| Compound | Space group | System | Method | Theoretical largest energy gap near the Fermi level [eV] | Theoretical energy separation between the highest filled and lowest empty states [eV] | experiment |
|---|---|---|---|---|---|---|
| HfS3 | P21/m, No. 11 | cerium replacing hafnium, substituted fraction x = 1/12 | rVV10 | 0.937 | 0.937 | undoped HfS3 (ZrSe3 type, P21/m): optical gap 1.95 eV (diffuse reflectance spectroscopy) |
| stannite Cu2ZnSiTe4 | - | - | HSE06 | 1.044 | 1.044 | band gap 1.47 eV (stannite, 300 K, direct) |